[DFT (PBE)] ScTeCl, sheet, +3.6% uniaxial strain in its plane, at right angles to a shortest lattice vector: valence band maximum below the vacuum level = 6.9 eV
[SCAN] Cr2I2ClBr3, two-dimensional (2D) nanosheet (remark: doubtful): valence band maximum below the vacuum level = 6.8 eV
[optB88-vdW] HfZrSiGeTe8, two-dimensional (2D) nanosheet, uniaxial ε = -1% along the shortest lattice translation: valence band maximum below the vacuum level = 4.2 eV
[HSE06@PBE] W2Se3S, two-dimensional (2D) nanosheet, in-plane εxx = εyy = -1%: valence band maximum below the vacuum level = 5.3 eV
[DFT (PBEsol)] MgP2SnS6, two-dimensional (2D) nanosheet, in-plane εxx = εyy = -1.6%: valence band maximum below the vacuum level = 5.5 eV
[DFT (PBEsol)] Sb2Se2Te, two-dimensional (2D) nanosheet (remark: doubtful): valence band maximum below the vacuum level = 4.9 eV
[PBEsol+D3(BJ)] SnGeBi4Te8, sheet (remark: doubtful): valence band maximum below the vacuum level = 5.2 eV
[HSE06@PBE] Si3C5, two-dimensional (2D) nanosheet, in-plane εxx = εyy = -1.6% (remark: doubtful): valence band maximum below the vacuum level = 5.3 eV
[SCAN] GeTaVS6, two-dimensional (2D) nanosheet: valence band maximum below the vacuum level = 5.7 eV
[DFT (PBE)] HfTiS2Se2, sheet, +2.4% uniaxial strain along a shortest lattice vector, other dimensions held: valence band maximum below the vacuum level = 5.6 eV
[DFT (PBEsol)] BiAsSeTe2, two-dimensional (2D) nanosheet: valence band maximum below the vacuum level = 5.0 eV
[DFT (PBE)] Bi3AsSe6, two-dimensional (2D) nanosheet (remark: doubtful): valence band maximum below the vacuum level = 5.8 eV